Simulation summary

crystal; system; functional; transition level ε(2+/0) measured from the VBM [eV]; transition level ε(2+/0) measured down from the CBM [eV]; transition level ε(0/2-) measured from the VBM [eV]; transition level ε(0/2-) measured down from the CBM [eV]
laurionite-type PbOHI; missing O atom (v_O); HSE; 1.33; 2.36; 3.33; 0.35